{"compound": "Zr2PtNi", "space_group": "Amm2, orthorhombic", "method": "PBEsol", "volume [Å³/atom]": 18}
{"compound": "Sc3Rh2Pt", "space_group": "P4/mmm, tetragonal", "method": "PET-OMAD-S (machine-learned potential)", "volume [Å³/atom]": 17}
{"compound": "BaCaF2", "space_group": "R-3m, rhombohedral", "method": "PET-MAD-S 1.6 (machine-learned potential)", "volume [Å³/atom]": 27}
{"compound": "Ba2P2O5", "space_group": "P4/mmm, tetragonal", "method": "r2SCAN", "volume [Å³/atom]": 14}
{"compound": "TiSeS4", "space_group": "P2/m, monoclinic", "system": "-3.6% biaxial strain in the (100) plane", "method": "LDA", "remark": "doubtful: it relaxed to a cell whose proportions differ from the given one's by over 8%", "volume [Å³/atom]": 18}
{"compound": "BaMoS3", "space_group": "Pm-3m, cubic", "method": "rMS-RPBEl", "volume [Å³/atom]": 22}
{"compound": "Sr4ZnCdSi4O2S12", "space_group": "P-4, tetragonal", "system": "+1% uniaxial strain along [100]", "method": "PBEsol", "volume [Å³/atom]": 22}
{"compound": "HfWV2C4", "space_group": "C2/m, monoclinic", "method": "PBEsol", "volume [Å³/atom]": 10}